{"compound": "Rb₂TiBr₆", "space_group": "Fm-3m", "system": "n-type conduction", "method": "HSE06+SOC", "Seebeck coefficient at 300 K (doping 1e+18 per cm³) [μV/K]": -731, "Seebeck coefficient at 300 K (doping 1e+19 per cm³) [μV/K]": -532, "Seebeck coefficient at 300 K (doping 1e+20 per cm³) [μV/K]": -335, "Seebeck coefficient at 300 K (doping 1e+21 per cm³) [μV/K]": -145}
{"compound": "BaCaGa4O8", "space_group": "Imm2", "system": "holes", "method": "r2SCAN+SOC", "Seebeck coefficient at 300 K (doping 1e+18 per cm³) [μV/K]": 670, "Seebeck coefficient at 300 K (doping 1e+19 per cm³) [μV/K]": 472, "Seebeck coefficient at 300 K (doping 1e+20 per cm³) [μV/K]": 277, "Seebeck coefficient at 300 K (doping 1e+21 per cm³) [μV/K]": 109}
{"compound": "La4Te3S4", "space_group": "C2/m", "system": "electrons", "method": "HSE06+SOC", "Seebeck coefficient at 300 K (doping 1e+18 per cm³) [μV/K]": -607, "Seebeck coefficient at 300 K (doping 1e+19 per cm³) [μV/K]": -411, "Seebeck coefficient at 300 K (doping 1e+20 per cm³) [μV/K]": -230, "Seebeck coefficient at 300 K (doping 1e+21 per cm³) [μV/K]": -63}
{"compound": "SrHgO2", "space_group": "R-3m", "system": "electrons", "method": "r2SCAN+SOC", "Seebeck coefficient at 300 K (doping 1e+18 per cm³) [μV/K]": -445, "Seebeck coefficient at 300 K (doping 1e+19 per cm³) [μV/K]": -252, "Seebeck coefficient at 300 K (doping 1e+20 per cm³) [μV/K]": -100, "Seebeck coefficient at 300 K (doping 1e+21 per cm³) [μV/K]": -70}
{"compound": "chalcopyrite CuInSe₂", "system": "hole transport", "method": "r2SCAN+SOC", "remark": "The undoped crystal's own electrons and holes change the coefficient by 10 μV/K or more up to 10¹⁹ per cm³ at 300 K, up to 10²⁰ at 600 K and up to 10²⁰ at 900 K, and the second set's often at heavier doping and lower temperature too. Those values, of which some even have their sign reversed, hang on the gap, and on giving electrons and holes the same relaxation time. r2SCAN can close a real gap", "Seebeck coefficient at 300 K (doping 1e+18 per cm³) [μV/K]": -36, "Seebeck coefficient at 300 K (doping 1e+19 per cm³) [μV/K]": 196, "Seebeck coefficient at 300 K (doping 1e+20 per cm³) [μV/K]": 174, "Seebeck coefficient at 300 K (doping 1e+21 per cm³) [μV/K]": 68}
{"compound": "Sr₂MgWN₄", "space_group": "Pmmn", "system": "n-type conduction", "method": "r2SCAN+SOC", "Seebeck coefficient at 300 K (doping 1e+18 per cm³) [μV/K]": -553, "Seebeck coefficient at 300 K (doping 1e+19 per cm³) [μV/K]": -355, "Seebeck coefficient at 300 K (doping 1e+20 per cm³) [μV/K]": -164, "Seebeck coefficient at 300 K (doping 1e+21 per cm³) [μV/K]": -37}
{"compound": "CsMgH₃", "space_group": "R-3m", "system": "hole transport", "method": "r2SCAN+SOC", "Seebeck coefficient at 300 K (doping 1e+18 per cm³) [μV/K]": 647, "Seebeck coefficient at 300 K (doping 1e+19 per cm³) [μV/K]": 449, "Seebeck coefficient at 300 K (doping 1e+20 per cm³) [μV/K]": 256, "Seebeck coefficient at 300 K (doping 1e+21 per cm³) [μV/K]": 93}
{"compound": "Ag₂SnSiTe₄", "space_group": "Fmm2", "system": "hole transport", "method": "r2SCAN+SOC", "remark": "The undoped crystal's own electrons and holes change the coefficient by 10 μV/K or more up to 10¹⁸ per cm³ at 600 K and up to 10¹⁹ at 900 K, and the second set's often at heavier doping and lower temperature too. Those values, of which some even have their sign reversed, hang on the gap, and on giving electrons and holes the same relaxation time. r2SCAN usually makes a gap too narrow. HSE06 gives these bands a gap of 0.70 eV", "Seebeck coefficient at 300 K (doping 1e+18 per cm³) [μV/K]": 499, "Seebeck coefficient at 300 K (doping 1e+19 per cm³) [μV/K]": 309, "Seebeck coefficient at 300 K (doping 1e+20 per cm³) [μV/K]": 146, "Seebeck coefficient at 300 K (doping 1e+21 per cm³) [μV/K]": 50}